Formula; Space group; Theory; Calculated electronic band gap [eV]
Sr3SbBr3; I4_132, No. 214; HSE; 2.2
Al2BN3; Cmc2_1, No. 36; DD-RSH-CAM; 7.0
TaPtAl; F-43m; DD-r2SCANH with spin-orbit coupling; 0.9
LaRu2SiN; Cmcm, No. 63; HSE; 0.0